Simulation summary

Calculations on a neutral Zn-on-N antisite (next to 4 Li, 3 Mg and 1 Zn) in Li2MgZnN2 in R3m (24-atom cell) with HSE06 hybrid DFT yield a calculated gap between filled and empty levels of 0.000 eV and a largest spin moment on one atom of 0.205 μB. Calculations on a neutral Au vacancy (10-fold site) in MgAu5Bi in P4/mmm (28-atom cell) with OFR2 yield a density of states within about 0.4 eV of the Fermi level of 0.382 states/eV per atom. With r2SCAN+rVV10, we obtain for VWN2 in P3m1 a density of states within about 0.4 eV of the Fermi level of 0.422 states/eV per atom. Calculations on the Si$_{\mathrm{Sb}}$ defect in half-Heusler ErNiSb in F-43m (1 out of 8) with DFT (PBEsol) yield a lattice constant a of 6.217 Å, a mean distance from the doped site to its 4 nearest neighbours of 2.616 Å and a change in volume per atom of -1.614 %.